- SnCl2Br⁻ + Cl dissociation channel of electron attachment to an isolated SnCl3Br molecule: CCSD(T)//ωB97X-D3(BJ) (remark: not checked against measurements) thermodynamic threshold (T = 0 K) -0.54 eV